ScIr3B (Pm-3m) / r2SCAN meta-GGA / theoretical density: 15.05 g/cm³ / formation energy ΔEcp relative to the most competing phases: 92 meV/atom / atomization energy per atom: 7.02 eV per atom / DOS(EF): 0.42 per eV per atom
rubidium auride (RbAu) (F-43m) / DFT (PBE) / theoretical density: 3.75 g/cm³ / formation energy ΔEcp relative to the most competing phases: 113 meV/atom / atomization energy per atom: 2.07 eV per atom [experiment: RbAu (CsCl type, Pm-3m): density = 6.78 g/cm³]
LiCa2Zn (Fm-3m) / r2SCAN meta-GGA / theoretical density: 2.35 g/cm³ / formation energy ΔEcp relative to the most competing phases: 31 meV/atom / atomization energy per atom: 1.91 eV per atom / DOS(EF): 0.90 per eV per atom
Tl2HfO3 (Cmcm) / r2SCAN+rVV10 / theoretical density: 9.65 g/cm³ / formation energy ΔEcp relative to the most competing phases: 159 meV/atom / atomization energy per atom: 5.44 eV per atom
Cr2MnN (C2221), no spin / r2SCAN meta-GGA / theoretical density: 7.32 g/cm³ / atomization energy per atom: 3.75 eV per atom / DOS(EF): 1.188 per eV per atom
calcium titanate (CaTiO3) (R-3) / r2SCAN meta-GGA / theoretical density: 3.73 g/cm³ / formation energy ΔEcp relative to the most competing phases: 49 meV/atom / atomization energy per atom: 6.46 eV per atom [experiment: CaTiO3 (perovskite, Pnma): density = 4 g/cm³ (approximate)]
Pb2S3 (Pnma) / r2SCAN+rVV10 / theoretical density: 6.96 g/cm³ / formation energy ΔEcp relative to the most competing phases: 189 meV/atom / atomization energy per atom: 3.44 eV per atom
LuCu5S4 (C2/c) / DFT (PBE) / theoretical density: 6.11 g/cm³ / formation energy ΔEcp relative to the most competing phases: 35 meV/atom / atomization energy per atom: 4.00 eV per atom [experiment: LuCu5S4 (hexagonal Cu5RTe4 type): density = 5.77 g/cm³ (direct density measurement)]
CrVTeBr3 (Pm) / r2SCAN+U+rVV10 / theoretical density: 4.87 g/cm³
WTc2C3 (P-62m) / r2SCAN meta-GGA / theoretical density: 11.53 g/cm³ / atomization energy per atom: 7.25 eV per atom / DOS(EF): 0.18 per eV per atom
La2O(CN2)2 (Pm) / r2SCAN+rVV10 / theoretical density: 4.75 g/cm³ / formation energy ΔEcp relative to the most competing phases: 80 meV/atom / atomization energy per atom: 6.54 eV per atom
BeNi2F9 (P1) / r2SCAN+U / theoretical density: 3.97 g/cm³ / formation energy ΔEcp relative to the most competing phases: 62 meV/atom
Y6FeTe2 (P-62m) / DFT (PBE) / theoretical density: 5.80 g/cm³ / formation energy ΔEcp relative to the most competing phases: 10 meV/atom / atomization energy per atom: 4.51 eV per atom / DOS(EF): 1.05 per eV per atom
Cs3Na2Br5 (Cmmm) / r2SCAN meta-GGA / theoretical density: 3.58 g/cm³ / formation energy ΔEcp relative to the most competing phases: 60 meV/atom / atomization energy per atom: 2.96 eV per atom
C15 TmAl2 / DFT (PBE) / theoretical density: 6.25 g/cm³ / formation energy ΔEcp relative to the most competing phases: -76 meV/atom / DOS(EF): 0.68 per eV per atom [experiment: density = 6.286 g/cm³ (X-ray density)]
AuTe2I (Pmma) / r2SCAN meta-GGA / theoretical density: 7.52 g/cm³ / formation energy ΔEcp relative to the most competing phases: 6 meV/atom / atomization energy per atom: 2.43 eV per atom / DOS(EF): 0.09 per eV per atom
CaAu3Al2 (P6/mmm) / r2SCAN meta-GGA / theoretical density: 9.74 g/cm³ / formation energy ΔEcp relative to the most competing phases: 78 meV/atom / atomization energy per atom: 3.83 eV per atom / DOS(EF): 0.39 per eV per atom
CaSc2ON2 (I4/mmm) / r2SCAN meta-GGA / theoretical density: 3.96 g/cm³ / formation energy ΔEcp relative to the most competing phases: 94 meV/atom / atomization energy per atom: 6.19 eV per atom
SrMg5Bi4 (P-3m1) / r2SCAN+rVV10 / theoretical density: 5.86 g/cm³ / formation energy ΔEcp relative to the most competing phases: 4 meV/atom / atomization energy per atom: 2.65 eV per atom
vanadium(III) oxybromide (VOBr) (Pmmn) / r2SCAN+rVV10 / theoretical density: 4.54 g/cm³ / atomization energy per atom: 5.09 eV per atom [experiment: density = 4.53 g/cm³ (X-ray density)]
delta-LiV2O5 (Cmcm) / r2SCAN meta-GGA / theoretical density: 3.16 g/cm³ / formation energy ΔEcp relative to the most competing phases: 37 meV/atom / atomization energy per atom: 5.70 eV per atom
chlorine (Cl) (Cmce), no spin / DFT (PBE) / theoretical density: 1.65 g/cm³ / atomization energy per atom: 1.48 eV per atom [experiment: Cl (solid, Cmce): density = 2.09 g/cm³ (solidified gas), cohesive energy = 1.4 eV per atom]
MgMn2ReO6 (R3) / PBE+U / theoretical density: 6.00 g/cm³ / DOS(EF): 0.38 per eV per atom
Fe5Pd2O12 (P-1) / r2SCAN+U / theoretical density: 5.52 g/cm³ / formation energy ΔEcp relative to the most competing phases: 120 meV/atom